Computed values

Formula & Space group & Method & Result \\
\hline
HfPd$_2$Zn & Fm-3m & DFT-r2SCAN & 400–700 nm absorption cross section per volume of a sphere in water in the small-particle limit 24 μm²/μm³; 700–1350 nm absorption cross section per volume of a sphere in water in the small-particle limit 4.6 μm²/μm³ \\
MnAlCl$_5$ & C2/c & r2SCAN+U+rVV10 & average on-site plus induced spin moment μ$_s$ per Mn 5 Bohr magnetons \\
Hf$_3$MnNi$_{12}$ & P4/mmm & DFT-r2SCAN & total DOS at the Fermi energy calculated with SOC 0.28 per eV per atom; spin-orbit-corrected cohesive energy E$_{coh}$ 5.15 eV atom⁻¹ \\
TlAuNpTe$_3$ & P2$_1$/m & r2SCAN+rVV10 & magnitude of the Np spin magnetic moment with spin-orbit coupling 3.26 Bohr magnetons; total m$_s$ (with SOC) 3.06 μB per formula unit \\